## a free-standing (100) film of 6 cation layers cut from antipolar orthorhombic (Pbca) ZrO2, indexed on a 10.1 × 5.3 × 5.1 Å cell, with 1 HCl taken up on each face per 27 Å² cell
r²SCAN+rVV10 results
remark: not checked against measurements; the bare film is only metastable; sensitive to the arrangement of H
change in ionisation energy from the bare film (from the bulk band edge, mean of both faces): 0.63 eV